{"compound": "Hf2Cd", "space_group": "I4/mmm", "method": "PET-OMat-S (machine-learned potential)", "remark": "without LO-TO splitting", "highest phonon wavenumber at q = 0 (without LO–TO splitting) [cm⁻¹]": 142}
{"compound": "Sn6As3I2Cl", "space_group": "C2/m", "system": "at 1.5 GPa", "method": "DFT (PBE)", "longest As–X distance (X = first-shell neighbor) [Å]": 2.941, "volumetric change [%]": -3.752}
{"compound": "rhombohedral CsBiF4", "space_group": "R-3m", "system": "P = 1.5 GPa", "method": "DFT (PBEsol)", "calculated smallest direct gap [eV]": 4.590}
{"compound": "ZrTiNbN3", "space_group": "Imm2", "system": "+1.6% biaxial strain in the (001) plane, other dimensions held", "method": "DFT (PBE)", "remark": "doubtful", "strain energy [meV atom⁻¹]": 10.34}
{"compound": "RuNiAl3", "space_group": "I4mm", "method": "SevenNet-l3i5 (machine-learned potential)", "remark": "without LO-TO splitting", "highest phonon wavenumber at q = 0 (without LO–TO splitting) [cm⁻¹]": 411}
{"compound": "TiCoAgAl", "space_group": "P4mm", "method": "DFT (PBEsol)", "remark": "without LO-TO splitting", "highest phonon wavenumber at q = 0 (without LO–TO splitting) [cm⁻¹]": 317}
{"compound": "NaLiTaNbO6", "space_group": "R3", "method": "HSE06@PBE", "calculated E_gap [eV]": 6.2}
{"compound": "trigonal SnSTe", "space_group": "P3m1", "method": "rev-vdW-DF2", "DOS near E_F (about ±0.2 eV) [states/eV per atom]": 0.343}